Computed values

r2SCAN gives Mg2Rh in I4/mmm (remark: not checked against measurements) a Fermi surface area (both spin channels included) of 23.2 Å⁻², an average Fermi velocity of 8.32 ×10⁵ m/s and a N(EF) of 0.301 states/(eV atom).
TASK gives L10 MgIn (remark: not checked against measurements) a Fermi surface area (both spin channels included) of 33.0 Å⁻², an average Fermi velocity of 16.0 ×10⁵ m/s and a N(EF) of 0.312 states/(eV atom).
PBEsol gives AlB2-type magnesium diboride (remark: not checked against measurements) a Fermi surface area (both spin channels included) of 34.2 Å⁻², an average Fermi velocity of 9.29 ×10⁵ m/s and a N(EF) of 0.231 states/(eV atom).
r2SCAN gives aluminum (remark: not checked against measurements) a Fermi surface area (both spin channels included) of 57.6 Å⁻², an average Fermi velocity of 16.7 ×10⁵ m/s and a N(EF) of 0.375 states/(eV atom).
r²SCAN with spin–orbit coupling predicts that LuRu in #221 (remark: not checked against measurements) has a Fermi surface area (both spin channels included) of 43.5 Å⁻², an average Fermi velocity of 7.52 ×10⁵ m/s and a N(EF) of 0.803 states/(eV atom).
LAK gives LiBi in P4/mmm (remark: not checked against measurements) a Fermi surface area (both spin channels included) of 30.5 Å⁻², an average Fermi velocity of 15.9 ×10⁵ m/s and a N(EF) of 0.303 states/(eV atom).
TASK predicts that LuPt2Si2 in #139 (remark: not checked against measurements; the lattice has imaginary phonons at 295 K in one or more functionals) has a Fermi surface area (both spin channels included) of 27.1 Å⁻², an average Fermi velocity of 6.70 ×10⁵ m/s and a N(EF) of 0.473 states/(eV atom).
HSE06 predicts that L12 ScIr3 (remark: not checked against measurements) has a Fermi surface area (both spin channels included) of 42.2 Å⁻², an average Fermi velocity of 6.69 ×10⁵ m/s and a N(EF) of 0.779 states/(eV atom).
r2SCAN predicts that Ta2AlC MAX phase in #194 (remark: not checked against measurements) has a Fermi surface area (both spin channels included) of 22.1 Å⁻², an average Fermi velocity of 7.09 ×10⁵ m/s and a N(EF) of 0.313 states/(eV atom).
LAK predicts that lithium monoboride in #194 (remark: not checked against measurements; the lattice has imaginary phonons at 295 K in one or more functionals) has a Fermi surface area (both spin channels included) of 17.4 Å⁻², an average Fermi velocity of 8.72 ×10⁵ m/s and a N(EF) of 0.173 states/(eV atom).
PBEsol predicts that Li2Pd in P6/mmm (remark: not checked against measurements; the lattice has imaginary phonons at 295 K in one or more functionals) has a Fermi surface area (both spin channels included) of 24.2 Å⁻², an average Fermi velocity of 8.98 ×10⁵ m/s and a N(EF) of 0.240 states/(eV atom).
HSE06 predicts that Ca2Pd3Ge in R-3m (remark: not checked against measurements) has a Fermi surface area (both spin channels included) of 11.6 Å⁻², an average Fermi velocity of 8.58 ×10⁵ m/s and a N(EF) of 0.169 states/(eV atom).
PBEsol predicts that calcium nickel nitride in #131 (remark: not checked against measurements) has a Fermi surface area (both spin channels included) of 21.9 Å⁻², an average Fermi velocity of 4.55 ×10⁵ m/s and a N(EF) of 0.432 states/(eV atom).
PBEsol predicts that YRu2Si2 in I4/mmm (remark: not checked against measurements) has a Fermi surface area (both spin channels included) of 24.5 Å⁻², an average Fermi velocity of 5.71 ×10⁵ m/s and a N(EF) of 0.480 states/(eV atom).
LAK predicts that LiPtGa2 in #225 (remark: not checked against measurements) has a Fermi surface area (both spin channels included) of 30.0 Å⁻², an average Fermi velocity of 11.6 ×10⁵ m/s and a N(EF) of 0.272 states/(eV atom).
HSE06 predicts that YNi2Si2 in #139 (remark: not checked against measurements) has a Fermi surface area (both spin channels included) of 29.9 Å⁻², an average Fermi velocity of 7.14 ×10⁵ m/s and a N(EF) of 0.471 states/(eV atom).
TASK gives Nb3Be2 in #127 (remark: not checked against measurements) a Fermi surface area (both spin channels included) of 32.4 Å⁻², an average Fermi velocity of 4.14 ×10⁵ m/s and a N(EF) of 0.764 states/(eV atom).
PBEsol gives B2 TiRe (remark: not checked against measurements) a Fermi surface area (both spin channels included) of 49.5 Å⁻², an average Fermi velocity of 7.93 ×10⁵ m/s and a N(EF) of 0.651 states/(eV atom).
r2SCAN predicts that Cr3Si-type trimolybdenum silicide (remark: not checked against measurements) has a Fermi surface area (both spin channels included) of 31.8 Å⁻², an average Fermi velocity of 6.72 ×10⁵ m/s and a N(EF) of 0.438 states/(eV atom).
TASK predicts that Ni2In3 in P-3m1 (remark: not checked against measurements) has a Fermi surface area (both spin channels included) of 20.7 Å⁻², an average Fermi velocity of 8.51 ×10⁵ m/s and a N(EF) of 0.293 states/(eV atom).
r2SCAN predicts that L21 Cu2ZrAl (remark: not checked against measurements) has a Fermi surface area (both spin channels included) of 24.8 Å⁻², an average Fermi velocity of 7.54 ×10⁵ m/s and a N(EF) of 0.306 states/(eV atom).
RPBE gives SrNi3Ge2 in #194 (remark: not checked against measurements) a Fermi surface area (both spin channels included) of 22.9 Å⁻², an average Fermi velocity of 5.74 ×10⁵ m/s and a N(EF) of 0.500 states/(eV atom).
PBEsol predicts that OsSi in Pm-3m (remark: not checked against measurements) has a Fermi surface area (both spin channels included) of 19.6 Å⁻², an average Fermi velocity of 12.2 ×10⁵ m/s and a N(EF) of 0.137 states/(eV atom).
TASK predicts that L21 MgNi2Sn (remark: not checked against measurements) has a Fermi surface area (both spin channels included) of 37.1 Å⁻², an average Fermi velocity of 7.47 ×10⁵ m/s and a N(EF) of 0.452 states/(eV atom).